amorphous 1:2:1 indium-gallium-zinc oxide, O atom (bonded to 1 In, 1 Ga and 1 Zn; 2.90 Å from the defect) at an O vacancy holding one H (charge -1; as H on metal; the missing O was bonded to 1 In and 2 Ga; nearest metals Ga at 1.9 Å, In at 2.0 Å, Ga at 2.5 Å, Zn at 2.7 Å and In at 3.1 Å); HSE06 on r²SCAN geometries (remark: such values missed their lab check; a learned potential made the glass; metals trap two of the electrons, and in HSE06 such forms are almost never as stable as charge +1; includes a lasting rearrangement of the glass); quadrupole coupling C_Q of ¹⁷O 5.12 MHz
zircon-type hafnium silicate, Hf vacancy neighboring a P dopant on a Si site, charge 0, spin 1/2, about C1 symmetry, nucleus: Hf with 8 O at 1.97 to 2.36 Å, 2.36 Å from the atom with the most spin; DD-PBE0 on HSE06 geometries (remark: this charge is never the stable one; the isotropic part lacks core polarization); isotropic ¹⁷⁷Hf hyperfine coupling a -11.9 MHz; axial ¹⁷⁷Hf hyperfine coupling b (A∥ = a + 2b) -0.51 MHz
clean Ge(100)-p(2×2) surface with asymmetric dimers, C atom (bonded to H and 2 C, and to Ge of the surface) of intact adsorbed Pt(MeCp)Me3, surface concentration Γ = 0.78 nm⁻²; HSE06 ΔSCF on r²SCAN+rVV10 geometries (remark: its lab check passed, but had no case like this; partly dissociated, with a bond stretched by over 18%; at best metastable, as a reacted form is lower); core-level C 1s binding energy (from the vacuum level of the adsorbate-free surface, calibrated to one measured line) 289.24 eV
gas-phase reaction W(OH)Br₄ + H₂O → W(OH)₂Br₃ + HBr; PW6B95-D3(BJ)//ωB97X-D3(BJ) (remark: the same calculation in ωB97M-V missed its lab check on transition metals' reaction enthalpies; strong spin-orbit coupling is left out); reaction enthalpy at 298 K -0.9 kJ/mol
pristine Rh(111) slab, band of the skeletal bend at CH bonded to two C and Ru (mixed with the antisymmetric Ru-C stretch of CH bonded to two C and Ru; the lower in wavenumber of 2 such; 2 modes per cell) at the reacting site after the step RuCp2 → Ru(C5H5)* + C5H5*, in-plane cell area of 1.0 nm²; r²SCAN+rVV10 (remark: such values missed their lab check in r2SCAN+rVV10; the product may have lower forms); harmonic wavenumber (intensity-weighted mean) 574 cm-1; harmonic wavenumber with D in place of H 504 cm-1
rutile germanium dioxide (space group P4₂/mnm, no. 136), Sc dopant on a Ge site, charge-state-specific ground-state geometry; DD-r²SCAN (remark: the supercell may bias an open shell's anisotropy; not checked against measurements); slope of the formation energy with tensile biaxial strain in the (001) plane (charge 0) -187 meV/%; slope of the formation energy with tensile strain under uniaxial stress along [100] (charge 0) -49 meV/%
amorphous In-Zn oxide (In:Zn = 2:1), O atom (neighbours Zn at 1.96 Å (which has 4 O), Zn at 2.00 Å (5 O), In at 2.14 Å (4 O), In at 2.42 Å (6 O)), defect-free, quenched sample 7, 1 eV broadening, energy scale calibrated to ZnO's measured peak; r²SCAN with half a core hole (remark: such values missed their lab check; a learned potential made the glass); onset of the O K-edge absorption (where the cross-section reaches 0.25 Mb) 531.27 eV; centroid of the O K-edge absorption (over 528 to 548 eV) 538.33 eV; peak energy of the O K-edge absorption (1st of 3 peaks) 534.5 eV; peak energy of the O K-edge absorption (2nd of 3 peaks) 537.6 eV; peak energy of the O K-edge absorption (3rd of 3 peaks) 540.1 eV
8-formula-unit PbTiO₃ perovskite supercell with 1 Zr substituted for Ti, fully relaxed, P4mm, pseudocubic setting, a ≤ b ≤ c; PBEsol on r²SCAN+rVV10 geometries (remark: not checked against measurements; functionals give different forms of the perovskite cell); mean Born effective charge of Zr along a 6.13 e; mean Born effective charge of Zr along b 6.13 e; mean Born effective charge of Zr along c 5.92 e; mean Born effective charge of O along a -3.25 e; mean Born effective charge of O along b -3.25 e; mean Born effective charge of O along c -2.88 e
amorphous SiO₂ bearing 4.1 OH groups per square nanometer, C atom (in C4H10AlO; bonded to H, O and 2 C) of the adsorbed product of the step O-H* + AlMe2(OiPr) → O-AlMe(OiPr)* + CH4, surface concentration Γ = 0.69 nm⁻²; PBEsol ΔSCF on r²SCAN+rVV10 geometries (remark: not checked against measurements; one small patch, and a learned potential made the glass; the surface is metastable, as it has a lower form; the product may have lower forms); core-level C 1s binding-energy shift (relative to C bonded to H, O and 2 C in gaseous AlMe2(OiPr)) 0.01 eV
amorphous 1:4:1 indium-gallium-zinc oxide, O atom (neighbours Ga at 1.84 Å (which has 5 O), Ga at 2.09 Å (6 O), In at 2.20 Å (5 O), Ga at 2.25 Å (4 O); 2.43 Å from the defect) at an O vacancy (charge 0; the missing O was bonded to 3 Ga; nearest metals Ga at 1.5 Å, Ga at 1.7 Å, Ga at 2.3 Å, Ga at 3.1 Å and Zn at 3.1 Å); LAK with a full core hole on r²SCAN geometries (remark: such values missed their lab check; a learned potential made the glass); shift of the onset of the O K-edge absorption (relative to the same atom without the defect) -0.17 eV; shift of the centroid of the O K-edge absorption (relative to the same atom without the defect) -0.10 eV
NH₂O⁻ attack on cluster-modeled low-k organosilicate (Si(OSiH₃)₂(OH)-CH₃) in water with Si-C bond rupture, explicit solvation by 3 further H2O, 1 mol dm⁻³ etchant, by an associative mechanism; ωB97M-V/SMD//B3LYP-D4 (remark: this method missed its lab check; B3LYP-D4 and ωB97M-V disagree, so the saddle may be misplaced); Gibbs energy barrier at 25 °C (largest rise from the reactants or any minimum reached first) 146.6 kJ/mol; log10 of the Eyring rate per bond in s⁻¹ (25 °C, 1 mol/L of etchant) -12.9; log10 of the second-order Eyring rate constant per bond in L mol⁻¹ s⁻¹ (25 °C, dilute limit) -9.6
amorphous In-Ga-Zn oxide (In:Ga:Zn = 4:1:1), O atom (of a hydroxyl; neighbours In at 2.20 Å (which has 6 O), In at 2.21 Å (6 O), In at 2.38 Å (5 O); H at 0.967 Å; 0.97 Å from the defect) at interstitial H (charge +1; as a hydroxyl; nearest metals In at 2.6 Å, In at 2.7 Å, In at 2.7 Å, In at 3.0 Å and In at 3.1 Å); LAK on r²SCAN geometries (remark: such values missed their lab check; a learned potential made the glass); quadrupole coupling C_Q of ¹⁷O -6.80 MHz; field-gradient asymmetry η 0.48
amorphous In-Ga-Zn oxide (In:Ga:Zn = 1:1:2), Ga atom (bonded to 4 O; 3.57 Å from the defect) at an O vacancy (charge 0; the missing O was bonded to 2 Ga and 1 Zn; nearest metals Ga at 1.5 Å, Ga at 1.7 Å, Zn at 2.0 Å, Zn at 3.5 Å and Ga at 3.6 Å); HSE06 on r²SCAN geometries (remark: such values missed their lab check; a learned potential made the glass); quadrupole coupling C_Q of ⁷¹Ga 13.6 MHz
α-alumina, Y dopant on an Al site neighboring a Ge dopant on an Al site, 0 charge state, S = 1/2, symmetry close to C3; PBEsol on HSE06 geometries (remark: this charge is never the stable one); net spin on all the Al atoms 0.03 electrons; net spin on all the Ge atoms 0.36 electrons; net spin on all the O atoms 0.61 electrons; net spin on all the Y atoms 0.00 electrons
the reaction AlH(CH3)2* → AlH(CH3)* + CH3* on Al/Sc-terminated Al3Sc(111) precovered with 10.3 Sc per nm², 1.16 nm² cell; r²SCAN+rVV10//rev-vdW-DF2 (remark: the same calculation in rev-vdW-DF2 missed its lab check on clean surfaces' barriers; the program warned about an electronic state; the clean surface's value is doubtful; further bonds break past the saddle); energy of the transition state less that on the clean surface, both relative to the gas -1.35 eV
outward diffusion of F at the Co/Si-terminated CoSi2(110) surface, 1.2 F atoms/nm², from its most stable site 2.15 to 4.3 Å deep to that up to 2.15 Å deep; BEEF-vdW on rescaled rev-vdW-DF2 geometries (remark: not checked against measurements; not the effective barrier, as the route passes a lower minimum that would trap the atom); energy of the saddle point relative to the starting site (without zero-point energy) 0.63 eV